Computed values

Within r²SCAN+rVV10, the reaction Mg(C5H5)2(g) → MgC5H5* + C5H5* (dissociative adsorption; MgC5H5 goes to the As atom and C5H5 to the Ga atom) at two bonded surface atoms (bare Ga and bare As) on GaAs(110) surface without adsorbates (1.35 nm² surface cell) is found to have a length of the new Mg-As bond in the product of 2.67 Å and a length of the new C-Ga bond in the product of 2.07 Å.